S migration along the N-terminated Cu(111)/TiN(111) coincidence interface, 4:3 coincidence cell, rotation angle 30°, TiN strained by -2.4% and -2.4% by r²SCAN (remark: this method missed its lab check; an idealized interface) → migration barrier of the pair of substitutional S and a vacancy on Cu sites (along [-101]) 0.61 eV, migration barrier of the pair of substitutional S and a vacancy on Cu sites (along [1-21]) 0.61 eV
diffusion of S along the Cu(111)–Ru(0001) coincidence boundary, near-coincidence match 13:12, rotated through 16.1°, Ru layer strained in plane by -2.7% and -2.7% by GGA-PBEsol (remark: the same calculation in r2SCAN missed its lab check; an idealized interface) → migration barrier of the pair of substitutional S and a vacancy on Cu sites (along [-101]) 1.20 eV, migration barrier of the pair of substitutional S and a vacancy on Cu sites (along [1-21]) 1.20 eV, migration barrier of the S interstitial or interstitialcy (along [-101]) 1.22 eV, migration barrier of the S interstitial or interstitialcy (along [1-21]) 1.22 eV